YAuNiGe<sub>2</sub> (I-4m2, tetragonal); HSE06 (remark: doubtful: it includes the strain energy of another functional's geometry); ΔH<sub>f</sub> -0.60 eV per atom
NaBeSb (P6<sub>3</sub>/mmc, hexagonal); BEEF-vdW; ΔH<sub>f</sub> -0.15 eV per atom